DFT results

Mo(N(CH3)2)4* dissociation to Mo(CH3NCH2)(N(CH3)2)3* + H* on the Mo(110) slab with a pre-existing Al adlayer of 14.3 atoms per nm² (1.75 nm² cell) was studied in rev-vdW-DF2 (remark: the barrier may be too high, as the path starts above the reactants' lowest state), where its breaking C-H bond distance at the TS equals 1.95 Å, its ν‡ (magnitude of the imaginary frequency, fixed slab) equals 112 cm-1, its net adsorbate charge at the transition state from Bader analysis equals -0.06 e and its zero-point energy correction to the forward activation energy equals -0.16 eV. the reaction Ir(C2H4)2(acac)* → Ir(CH3C(O)CC(CH3)O)(C2H4)2* + H* on Ir(111) precovered with 11.2 Al per nm² (1.61 nm² cell, acac: acetylacetonate) was studied in rev-vdW-DF2 (remark: the barrier may be too high, as the path starts above the reactants' lowest state; the surface itself rearranges; the search may have missed a lower arrangement of the layer), where its breaking C-H bond distance at the TS equals 1.72 Å, its ν‡ (magnitude of the imaginary frequency, fixed slab) equals 809 cm-1, its net adsorbate charge at the transition state from Bader analysis equals -4.41 e and its zero-point energy correction to the forward activation energy equals -0.21 eV. the reaction CpH* → (Cp)* + H* on Al/Cu-terminated θ-CuAl2(101) was studied in rev-vdW-DF2, where its breaking C-H bond distance at the TS equals 1.49 Å, its ν‡ (magnitude of the imaginary frequency, fixed slab) equals 697 cm-1, its net adsorbate charge at the transition state from Bader analysis equals -0.42 e and its zero-point energy correction to the forward activation energy equals -0.18 eV. Within rev-vdW-DF2, the reaction CH2CHCHC* → CHCHCHC* + H* on Mo/Si-terminated tetragonal MoSi2(110) is found to have a breaking C-H bond distance at the TS of 1.70 Å, a ν‡ (magnitude of the imaginary frequency, fixed slab) of 897 cm-1, a net adsorbate charge at the transition state from Bader analysis of -2.63 e and a zero-point energy correction to the forward activation energy of -0.16 eV. Within rev-vdW-DF2, Rh(Me-amd)(CO)2* -> Rh(CH3NC(CH3)NCH2)(CO)2* + H* on Rh(111) with 7.6×10¹⁴ CO cm⁻² preadsorbed (1.57 nm² cell, Me-amd: N,N'-dimethylacetamidinate) is found to have a breaking C-H bond distance at the TS of 1.61 Å, a ν‡ (magnitude of the imaginary frequency, fixed slab) of 747 cm-1, a net adsorbate charge at the transition state from Bader analysis of 0.33 e and a zero-point energy correction to the forward activation energy of -0.21 eV. the reaction Ru(cymene)(tmm)* → Ru(CH2C(CH)CH2)(cymene)* + H* on Ru(0001) precovered with 5.0 O per nm² (1.59 nm² cell, cymene: p-cymene, tmm: trimethylenemethane) was studied in rev-vdW-DF2 (remark: the barrier may be too low, as DFT didn't follow the whole path), where its breaking C-H bond distance at the TS equals 1.59 Å, its ν‡ (magnitude of the imaginary frequency, fixed slab) equals 594 cm-1, its net adsorbate charge at the transition state from Bader analysis equals 0.10 e and its zero-point energy correction to the forward activation energy equals -0.20 eV. Within rev-vdW-DF2, the reaction Co(iPr-amd)2* → Co(CH3CH(CH2)NC(CH3)NCH(CH3)CH3)(iPr-amd)* + H* on Co/Si-terminated CoSi(100) precovered with 14.1 Si per nm² (1.56 nm² cell, iPr-amd: N,N'-diisopropylacetamidinate) (remark: the surface itself rearranges; DFT didn't follow the whole path) is found to have a breaking C-H bond distance at the TS of 1.43 Å, a ν‡ (magnitude of the imaginary frequency, fixed slab) of 1423 cm-1, a net adsorbate charge at the transition state from Bader analysis of -0.45 e and a zero-point energy correction to the forward activation energy of -0.21 eV. the reaction RuCp2* → Ru(cyclo[CCHCHCHCH])(Cp)* + H* on Al-terminated RuAl(100) precovered with 6.2 CH3 per nm² (1.61 nm² cell) was studied in rev-vdW-DF2, where its breaking C-H bond distance at the TS equals 1.52 Å, its ν‡ (magnitude of the imaginary frequency, fixed slab) equals 1438 cm-1, its net adsorbate charge at the transition state from Bader analysis equals -0.53 e and its zero-point energy correction to the forward activation energy equals -0.18 eV. Within rev-vdW-DF2, C2H6_ads → C2H5_ads + H_ads on aluminum-terminated Ni2Al3(10-11) is found to have a breaking C-H bond distance at the TS of 1.49 Å, a ν‡ (magnitude of the imaginary frequency, fixed slab) of 1268 cm-1, a net adsorbate charge at the transition state from Bader analysis of -0.75 e and a zero-point energy correction to the forward activation energy of -0.17 eV. Within rev-vdW-DF2, the reaction cyclo[CH2CH2CHCHCH]* → CpH* + H* on Al-terminated NiAl(100) (remark: the barrier may be too low, as DFT didn't follow the whole path) is found to have a breaking C-H bond distance at the TS of 1.93 Å, a ν‡ (magnitude of the imaginary frequency, fixed slab) of 349 cm-1, a net adsorbate charge at the transition state from Bader analysis of -2.11 e and a zero-point energy correction to the forward activation energy of -0.14 eV. Within rev-vdW-DF2, the surface dissociation step CH3CHNHCH3* + * → CH3CNHCH3* + H* on Co/Si-terminated CoSi2(110) is found to have a breaking C-H bond distance at the TS of 1.64 Å, a ν‡ (magnitude of the imaginary frequency, fixed slab) of 738 cm-1, a net adsorbate charge at the transition state from Bader analysis of -0.83 e and a zero-point energy correction to the forward activation energy of -0.17 eV.